We ran r2SCAN+rVV10 on Pb₆S₅ in C2/m and found that its elastic constant C46 is 21.5 GPa.

When W₃MoTe₂Se₆ in P-6m2 is calculated with r2SCAN+SOC, the SOC-induced valence-band spin splitting is 61 meV, the valence-band linear Rashba/Dresselhaus spin-splitting coefficient is 0.80 eV Å and the conduction band spin-splitting energy is 54 meV.

When RhGa₂Ge in Cmcm is calculated with r2SCAN, the occupation n_4s per Ge atom is 1.5, the Ge 4s-band center vs. EF (occupied states) is -8.40 eV, the occupation n_4p per Ge atom is 2.3 and the Ge 4p-band center vs. EF (occupied states) is -4.21 eV.

When La3RuGa3Ge2 in P-62m is calculated with r2SCAN, the EFG tensor eigenvalue Vzz for Ge is -13.3 ×10²¹ V/m², the EFG asymmetry (Ge) is 0.00, the magnitude of CQ(Ge) is 63.2 MHz and the highest Ge NQR frequency is 10.5 MHz.

When SrPdGaSn in R3m is calculated with r2SCAN, the V/N is 24.8 Å3/atom.

We ran r2SCAN on NbV₂Pt in P4₂/mmc and found that its V–V nearest-neighbor distance is 2.45 Å, its Nb–Nb nearest-neighbor distance is 2.51 Å and its NN V–Pt separation is 2.75 Å.

We ran r2SCAN on Na₂Be₂F₇ in C2/m and found that its heat of formation is -2.97 eV atom⁻¹.

We ran r2SCAN on MoRhPt₃ in Cm and found that its density of states at the Fermi energy including spin-orbit interaction is 0.76 per eV per atom.

We ran r2SCAN on Mn2Ni3Pd3 in Pmmm and found that its magnetic polarization J is 1.21 T and its spin polarisation at the Fermi level is -50 %.

When Ba₃Ag₄Ga₂ in C2/m is calculated with r2SCAN, the ħω_p is 2.94 eV, the root mean square (RMS) electron velocity on the Fermi surface is 3.93 ×10⁵ m/s, the interconnect figure of merit ρλ is 25.2 ×10⁻¹⁶ Ω m², the smallest intraband plasma frequency is 2.31 eV, the maximum Drude plasma frequency is 3.48 eV and the product of bulk resistivity and mean free path (ρ0λ) along the optimal axis is 20.4 ×10⁻¹⁶ Ω m².

When Ti4RhCu in P4/mmm is calculated with r2SCAN, the G is 70.4 GPa, the Young's modulus is 183 GPa, the Poisson ratio is 0.30, the D_calc is 6.48 g/cm3, the modulus of hydrostatic compression is 150 GPa and the universal anisotropy factor AU is 0.54.

We ran r2SCAN+rVV10 on Ba₂CaSn₂Sb₄ in C2/m and found that its V/N is 33.8 Å3/atom.